Simulation summary

Formula & Symmetry & Case & Method & Remark & net spin moment [Bohr magnetons per atom] \\
\hline
Sc2Mn2CSi2 & I4/mmm & (100) surface, 5.7 Å film & DFT-r2SCAN & - & 0.65 \\
Sc4Co6InGa & P-3m1 & - & DFT-r2SCAN & doubtful: it relaxed to a cell whose proportions differ from the given one's by over 8% & 0.64 \\